First-principles data

ωB97M-V//r²SCAN+rVV10 predicts that the etch step (*Ge)2(*SiH)SiF + HF(g) → (*Ge)(*SiH)SiF2 + *GeH (HF breaking the Si-Ge back bond; Ge in place of two of the site's Si neighbours) on Si(100)-(2×1) passivated with one H per dimer atom (two per dimer) (in-plane supercell area: 1.18 nm2) (remark: r2SCAN+rVV10 missed its lab check on barriers) has an intrinsic barrier from the adsorbed state of 1.67 eV, a transition-state energy relative to the separated reactants of 1.30 eV and an energy barrier for the back reaction of 2.03 eV.

r²SCAN+rVV10 predicts that the reaction APTES → C9H22NO3Si* + H* (by N-H scission, opening one of the surface's Si-O bonds; APTES = (3-aminopropyl)triethoxysilane) on amorphous SiO2 with 4.1 OH/nm² (1.45 nm² periodic slab model) (remark: this method missed its lab check on barriers; a lower path may exist; one patch of a glass that a learned potential made; the slab has a lower form) has a transition-state energy relative to the adsorbed state of 1.19 eV and a transition-state energy relative to the separated reactants of -0.57 eV.